We ran a mean-field microkinetic model on rev-vdW-DF2 (worse than guessing on published processes) on thermal atomic layer deposition of Ru on Ru(0001) using Ru(cod)(CO)3 followed by (CH3)3CNH2 (doses: 10 Pa for 2 s then 100 Pa for 10 s, with 5 s purges, cod: 1,5-cyclooctadiene) (remark: this model missed its lab check; the model has no sink for the precursor's carbon, so any that stays limits growth; no growth of Ru, with solid C favoured; that may be false, as this functional puts deposition too far uphill) and found that its net per-cycle Ru growth at 100 °C is 0.00 atoms/nm², its net per-cycle Ru growth at 200 °C is 0.00 atoms/nm², its net per-cycle Ru growth at 300 °C is 0.00 atoms/nm² and its net per-cycle Ru growth at 400 °C is 0.00 atoms/nm².